wurtzite GaN in P63mc, W on Ga's site, charge +3, no free-carrier scattering, 1e20 defects/cm³, averaged over directions by r2SCAN + T-matrix and Boltzmann transport (remark: this method missed its lab check on dopants that give free carriers) => phonon thermal conductivity at 300 K with the defect's mass mismatch but unchanged force constants 115 W m-1 K-1
amorphous GaZnO_x (Ga/Zn = 1/2), O atom (bonded to 1 Ga and 2 Zn at 1.83 to 2.02 Å), defect-free, quenched sample 1 by LAK on r2SCAN geometries (remark: such values missed their lab check; a learned potential made the glass) => ¹⁷O quadrupolar coupling constant C_Q 4.52 MHz
one Ge atom filling a single Ta vacancy 1.3 Å beneath the Al-terminated (110) facet of Al3Ta, Ge relaxes off the site by BEEF-vdW on rescaled rev-vdW-DF2 geometries (remark: the same calculation in rev-vdW-DF2 missed its lab check on pure metals) => Ge-for-Ta substitution energy vs. solid germanium and tantalum 1.95 eV, impurity segregation energy, E(this site) − E(same site type 4.0 Å deep) -0.46 eV
tetragonal P42/nmc ZrO2 with Y substituting 6.25% of the cation sites and charge-compensating vacancies on 1.56% of the O sites, clamped to the polar phase's (111) plane at -3% biaxial strain, in its own lowest orientation, one quasi-random Zr30Y2O63 cell by PBEsol (remark: the same calculation in r2SCAN+rVV10 missed its lab check; the tetragonal cell is distorted, and is tetragonal only on average) => ΔE relative to the polar Pca2_1 film -45.4 meV per formula unit